Calculated properties

| Crystal | Case | Theory | Remark | Result |
|---|---|---|---|---|
| fluorinated (-111) surface of monoclinic HfO2 with 18.3 F atoms per nm² | ligand transfer F* + AlCl(CH3)2 → CH3* + AlFCl(CH3), which hands CH3 to a top Hf atom (originally bonded to 5 F and 3 O), 1.31 nm² surface cell | rev-vdW-DF2//r²SCAN+rVV10 | not checked against measurements; other bonds change too; the starting site has a lower form; the surface is metastable, as it has a lower form | reaction energy from the separated reactants to the separated products 0.39 eV; energy of reaction from the isolated reactants to the adsorbed products, without desorption -0.74 eV; E_des of the gaseous product 1.13 eV |
| Si4O5N2 glass | reaction Si-O + HF → Si-F + H-O of one molecule with one Si-O bond, at one 1.65 Å bond selected for a low product energy, attacked Si coordinated by 2 O and 2 N, leaving O by 2 Si, Si–O–Si angle 91° | PBE0-D3(BJ) on r²SCAN+rVV10 geometries | the same calculation in r2SCAN+rVV10 missed its lab check on reaction energies; a learned potential made the glass; the attacked bond doesn't fully break | energy of the product minus that of the free molecule plus the empty glass -1.49 eV |
| elementary step CH3C(O)CHCCHC* + O* → CH2C(O)CHCCHC* + OH* on Ir(111) | - | RPBE//rev-vdW-DF2 | not checked against measurements | reaction energy with each species adsorbed separately 0.40 eV |
| elementary step CH3C(C)CHC(CH3)CHO* + O* → CH3C(C)CC(CH3)CHO* + OH* on Ru(10-11) | - | RPBE//rev-vdW-DF2 | not checked against measurements | reaction energy with each species adsorbed separately 0.38 eV |
| the reaction SiN(CH3)2* → N(CH3)2* + Si* on Si-terminated NiSi2(111) | - | RPBE//rev-vdW-DF2 | not checked against measurements | reaction energy with each species adsorbed separately -0.29 eV |
| elementary step PF2O* + * → PF2* + O* on Rh(211) | - | r²SCAN+rVV10//rev-vdW-DF2 | not checked against measurements; the slab's lower magnetic state isn't used | reaction energy with each species adsorbed separately 0.50 eV |
| the reaction Co(CO)(NO)* → Co(CO)* + NO* on Co(0001) | - | optB88-vdW//rev-vdW-DF2 | this method puts whole depositions too far uphill; a ligand is bound by another atom than usual | reaction energy with each species adsorbed separately 0.22 eV |
| otherwise hydrogen-terminated Si(001) 2x1 surface | reaction SiH2CH3* → SiH* + CH4(g) (elimination from an adsorbed fragment; the group's CH3 leaves with one of its own H atoms) at the two atoms of one dimer (Ge-SiH2CH3 and Ge-H), 2.36 nm² surface cell | ωB97M-V//r²SCAN+rVV10 | not checked against measurements | reaction energy with products at infinite separation 1.84 eV; reaction energy to the adsorbed products, before desorption 1.70 eV; product desorption energy 0.14 eV |
| pristine Cu(111) | reaction HfCp2Me2 → C12H15Hf* + H* (by C-H scission; HfCp2Me2 = bis(cyclopentadienyl)dimethylhafnium), 0.88 nm² supercell | rev-vdW-DF2//r²SCAN+rVV10 | not checked against measurements | E(adsorbed products) − E(separated reactants), with the surface annealed -0.26 eV |
| elementary step SiH(CH3)2* + * → Si(CH3)2* + H* on W(110) | - | rev-vdW-DF2 | not checked against measurements | reaction energy with each species adsorbed separately -0.17 eV |
| pristine Mo(110) | reaction H2 → H* + H*, 1.12 nm² supercell | optB88-vdW//r²SCAN+rVV10 | not checked against measurements | reaction energy from the separated reactants to the adsorbed products -1.33 eV |
| a-Si3N4 with 4.3 NH2/nm² and 4.3 NH/nm² | reaction [C4H10N]H* + Ru(EtCp)2 → [C4H10N]Ru(EtCp)* + EtCpH (Ru(EtCp)2 = bis(ethylcyclopentadienyl)ruthenium) at a full inhibitor layer of butylamine (bound by BuNH2 → C4H11N*; 1.7 per nm²), 1.16 nm² supercell | HSE06-D3(BJ)//r²SCAN+rVV10 | not checked against measurements; a spectator ligand has slipped on or left its metal; its edge-sharing tetrahedra may be unusually reactive; one patch of a glass that a learned potential made; other bonds change too; the slab has a lower form | reaction energy from the separated reactants to the adsorbed products 2.33 eV |
| dissociation of Al(N(CH3)2)3Cl* into Al(N(CH3)2)3* and Cl* on Al/Rh-terminated RhAl(110) | - | RPBE//rev-vdW-DF2 | this method puts whole depositions too far uphill | reaction energy with each species adsorbed separately -0.63 eV |
| H-terminated Si(100)-(2×1), one H per surface dimer atom | reaction Si-H* + HfCp2Me2 → Si-Me* + HfH(C5H5)2Me (HfCp2Me2 = bis(cyclopentadienyl)dimethylhafnium), 1.18 nm² supercell | optB88-vdW//r²SCAN+rVV10 | not checked against measurements | reaction energy from the separated reactants to the adsorbed products -0.83 eV; reaction energy from the separated reactants to the separated products -0.17 eV; by-product desorption energy 0.66 eV |
| bare TiN(100) slab | reaction Ru(chd)(CO)3 → RuC9H8O3* (in which its C bonds to the surface's N; Ru(chd)(CO)3 = tricarbonyl(1,3-cyclohexadiene)ruthenium), 1.16 nm² supercell | rev-vdW-DF2//r²SCAN+rVV10 | not checked against measurements | reaction energy from the separated reactants to the adsorbed products -1.05 eV |
| reaction Ta(NH2)Cp(CO)* → Ta(NH2)(Cp)* + CO* on N-terminated ε-TaN(10-11) | - | rev-vdW-DF2 | this method puts whole depositions too far uphill | reaction energy with each species adsorbed separately 0.82 eV |